First-principles data

Ce3NS3 (Pnma) was studied in HSE, where its theoretical bandgap equals 1.32 eV.
Within r²SCAN, Zr4NiPt (I422) is found to have an elastic stiffness constant C<sub>11</sub> of 184 GPa, an elastic stiffness constant C<sub>12</sub> of 145 GPa, an elastic stiffness constant C<sub>13</sub> of 94.9 GPa, an elastic stiffness constant C<sub>33</sub> of 190 GPa, an elastic stiffness constant C<sub>44</sub> of 23.8 GPa and an elastic stiffness constant C<sub>66</sub> of 4.6 GPa.
Within r²SCAN, ScMg2Hf (P4mm) is found to have a volume-normalised absorption cross-section of a small spherical particle in water over 400–700 nm of 14 μm²/μm³ and a volume-normalised absorption cross-section of a small spherical particle in water over 700–1350 nm of 3.9 μm²/μm³.
MgCaO<sub>2</sub> (Pmmn) was studied in r²SCAN, where its bulk modulus B equals 135 GPa.